Computed values

Task: estimate the DFT-r2SCAN result for Fe_i migration in GeSi (ordered zinc-blende, q = 0, unpaired electrons: 2) (remark: The search reached its limit of time before it had tried every likely hop, so a lower path is likelier than usual).
Answer: migration barrier in all three dimensions 0.81 eV

Q: What does DFT-HSE06 give for In migration by the interstitial mechanism in ZnS (zinc-blende, charge +3) (remark: In r2SCAN a form with the displaced host atom further from the guest, or the host further rearranged, lies up to 0.3 eV below the lowest compact form; this method missed its lab check)?
A: The migration barrier in all three dimensions is 1.61 eV.

Task: estimate the DFT-HSE06 result for K migration by the interstitial mechanism in HfZrO4 (ordered ferroelectric, charge +1) (remark: this method missed its lab check).
Answer: ΔE_m ([0 0 1] direction) 1.58 eV

Task: estimate the DFT-HSE06 result for Ru_i migration in cubic Si [Fd-3m] (diamond-cubic, q = 0, unpaired electrons: 2) (remark: By the program's test, r2SCAN's top is a crossing of two electronic states, and not a smooth saddle).
Answer: energy barrier for three-dimensional migration 1.07 eV

Task: estimate the DFT-HSE06 result for H_i migration in OZn (wurtzite, q = +1) (remark: this method missed its lab check).
Answer: migration barrier in all three dimensions 0.75 eV

Q: What does DFT-r2SCAN give for P_i migration in orthorhombic N2OSi2 [Cmc2_1] (orthorhombic, q = -1)?
A: The barrier to migration in the [0 0 1] direction is 1.48 eV and the upper bound on the 3D migration barrier is 3.19 eV.

Q: What does DFT-HSE06 give for O-vacancy-assisted migration of O-site Cl in cubic MgO [Fm-3m] (rock-salt, q = +3)?
A: The energy barrier for three-dimensional migration is 2.07 eV and the highest TS energy among impurity hops is 2.07 eV.

Task: estimate the r2SCAN on a learned potential's paths result for V migration by the vacancy mechanism in V5Si3 [I4/mcm] (path: the easiest).
Answer: activation barrier for hopping 0.77 eV